DFT results

SCAN+rVV10 run on ReVS3Se [P3m1] finished: volume = 17.5 Å³/atom